Computed values

- γ-gallium selenide, magnesium-for-gallium substitution (Mg_{Ga}) (site 1 of 2), substituted fraction x = 1/14: rVV10 calculated occupied-unoccupied gap 0.000 eV
- Ag3AsS4 in Pmn21, Nb substituting for Ag (site 2 of 2), 1 in 12: GW (G0W0 from PBEsol) calculated occupied-unoccupied gap 0.516 eV
- LaLuCu₂O₂Se₂ in P4mm, tetragonal, neutral oxygen vacancy (V_{O}), 32 atoms/cell: r2SCAN+D3(BJ)-ATM calculated occupied-unoccupied gap 0.597 eV
- Pb₂CdS₂Se in I4/mmm, tetragonal, phosphorus-for-sulfur substitution (P_{S}), dopant: P, 25%: r²SCAN calculated occupied-unoccupied gap 0.000 eV
- Ga₆P₂As₃Sb in Pmm2, orthorhombic, neutral arsenic vacancy (V_{As}) (site 2 of 2), 24 atoms/cell: HSE06 calculated occupied-unoccupied gap 0.000 eV
- HfV₂WO₁₀ in P4, tetragonal, neutral oxygen vacancy (Vac_{O}) (next to 1 V), 28 atoms/cell: DD-RSH-CAM calculated occupied-unoccupied gap 3.938 eV, net magnetic moment of the simulation cell (spin only) 2 μB, highest spin moment of any atom 0.791 μB
- MgCd₂Hg₂Te₅ in Cm, monoclinic, indium-for-cadmium substitution (In_{Cd}) (site 2 of 2), substituted fraction x = 1/6: LDA calculated occupied-unoccupied gap 0.000 eV
- kesterite Cu2ZnSnSe4 in I-4, Si substituting for Cu (site 1 of 2), 1 in 8: HSE06 calculated occupied-unoccupied gap 0.000 eV
- SnSi7C2Ge6 in Cm, B substituting for C (4-fold site), 1 in 6: r²SCAN calculated occupied-unoccupied gap 0.000 eV
- HfGeSe in P4/nmm, tetragonal, bromine-for-selenium substitution (Br_{Se}), substituted fraction x = 1/16: HSE06 calculated occupied-unoccupied gap 0.000 eV
- Sr2CaPbTe4 in P2/m, neutral Pb vacancy, 32-atom cell: DD-r2SCANH calculated occupied-unoccupied gap 0.000 eV, net magnetic moment of the simulation cell (spin only) 2 μB, highest spin moment of any atom 0.187 μB
- bismuth monotelluride in P3̄m1, trigonal: r²SCAN calculated occupied-unoccupied gap 0.000 eV
- Cs₂LiMnH₆ in P3̄, trigonal: HSE06 calculated occupied-unoccupied gap 2.812 eV, highest spin moment of any atom 2.145 μB
- Li2CrCl4 in C2/c: HSE06 (remark: not the ground state) calculated occupied-unoccupied gap 3.224 eV, highest spin moment of any atom 3.616 μB
- GeSi₈C in Cm, monoclinic: r2SCAN+SOC calculated occupied-unoccupied gap 0.000 eV
- Ge5Si in P21, neutral Ge vacancy (site 2 of 5), 24-atom cell: HSE06 calculated occupied-unoccupied gap 0.000 eV